DFT results

r²SCAN+rVV10 with HSE06 band edges predicts that a Pm3̄m LaMg(100) contact to P3̄m1 SrMg₂Sb₂(0001) (remark: this method failed a lab check: a barrier's change between two metals on one substrate) has a Schottky barrier Φn of 0.06 eV and a Schottky barrier Φp of 1.23 eV. r²SCAN with HSE06 band edges predicts that C₄₉-TiSi₂ in contact with Si(111), with interfacial Sc (remark: this method failed its lab check) has a Schottky barrier Φn of 0.40 eV and a Schottky barrier Φp of 0.72 eV. r²SCAN+rVV10 with HSE06 band edges gives 1L SnS₂ on a Ru(112̄0) electrode (remark: the sheet didn't stay whole; this method failed a lab check: a barrier's change between two contacts, against spectra) a Schottky barrier Φn of 0.617 eV and a Schottky barrier Φp of 1.847 eV. r²SCAN+rVV10 with HSE06 band edges gives a R3̄m PtCoO₂(112̄0) contact to P4₂/mnm CoF₂(100) (remark: this method failed a lab check: a barrier's change between two metals on one substrate) a Schottky barrier Φn of 3.21 eV and a Schottky barrier Φp of 1.76 eV. r²SCAN with HSE06 band edges gives RhGe in contact with AlGaAs₂(110) (remark: this method failed a lab check: a barrier's change between two contacts on one III–V crystal; this method failed a lab check: a barrier's change between two nitrides or other such compounds on Si or Ge) a Schottky barrier Φn of 0.84 eV and a Schottky barrier Φp of 0.90 eV. r²SCAN+rVV10 with HSE06 band edges predicts that the Co(0001)/diamond-type C(001) interface has a Schottky barrier Φn of 4.29 eV. r²SCAN with HSE06 band edges predicts that CoSi in contact with Si(100), with interfacial Be (remark: this method failed its lab check) has a Schottky barrier Φn of 0.48 eV and a Schottky barrier Φp of 0.64 eV. r²SCAN+rVV10 with HSE06 band edges predicts that a P6₃/mmc Mo₂GaC(0001) contact to P3̄m1 CaMg₂Sb₂(0001) (remark: this method failed a lab check: a barrier's change between two metals on one substrate) has a Schottky barrier Φn of 0.20 eV and a Schottky barrier Φp of 0.97 eV.